First-principles data

Within r2SCAN, the (100) face of Au1 Pd1 Si2 Sr1 [I-4m2] (4.3 Å thick film) is found to have a surface energy of 0.95 J/m².
Cd substituting for Zn in La2FeZnC [P4/mmm] (1 in 6) was studied in PBEsol (remark: doubtful), where its density of states within about 0.4 eV of the Fermi level equals 0.719 states/eV per atom, its spin polarisation near the Fermi level equals -1.60 %, its net spin moment of the cell equals 0.424 μB and its largest spin moment on one atom equals 0.920 μB.
Al2 Ca4 N1 [I41/amd] was studied in PBEsol, where its bulk modulus equals 49 GPa.
Ge2 P1 Sb1 Te6 [Pm] was studied in HSE06, where its density of states within about 0.4 eV of the Fermi level equals 0.354 states/eV per atom.
Within PBEsol, Al1 As8 Ga4 In2 Sc1 [Pm] is found to have a volume of 24.7 Å³ per atom.
Within HISS, silicon-site antimony (SbSi) in Sc4 Si1 Te3 [I4/mmm] (1 of 4 replaced) is found to have a density of states within about 0.4 eV of the Fermi level of 0.350 states/eV per atom.
Within PBEsol, the (100) face of Au2 Ga2 Y1 [P4/nmm] (6.4 Å thick film) is found to have a surface energy of 1.21 J/m².
Ge3 O8 Pb1 [P2] was studied in r2SCAN, where its mean electron effective mass equals 0.18 electron masses.
Within PBEsol, Mg1 Pb1 Se3 Sn1 [C2] (remark: doubtful: it relaxed to a cell whose proportions differ from the given one's by over 8%) is found to have an onset of strong absorption (10 per μm) of 1.388 eV, a reflectance at 589 nm of 52.43 %, a refractive index at 589 nm of 5.370, an extinction coefficient at 589 nm of 2.140, a refractive index at 193 nm of 1.498 and an extinction coefficient at 193 nm of 2.008.
Sb substituting for W (site 2 of 4) in W2STe3 [Pm] (25% Sb) was studied in r2SCAN+D3(BJ), where its density of states within about 0.4 eV of the Fermi level equals 0.370 states/eV per atom.
The (10-10) face of Al1 Cu2 Fe1 O4 [P-3m1] (4.9 Å thick film) was studied in r2SCAN, where its ionization potential equals 4.96 eV.
Within r2SCAN, Cd2 H2 O6 S1 [C2/c] is found to have a lattice constant a of 11.60 Å, a lattice constant b of 7.753 Å, a lattice constant c of 6.486 Å and a β of the conventional cell of 116.8 °.